Computed values

## Au2AgIn2Sn in P-4m2, #115, Ni_Au, 1 of 8 replaced
HSE06 results
energy of substitution: 0.20 eV

## MgYAl in P31m, #157, Sn_Al (next to 3 Mg and 6 Y), 1 of 9 replaced
SCAN+rVV10 results
remark: doubtful: it includes the strain energy of another functional's geometry
energy of substitution: -1.03 eV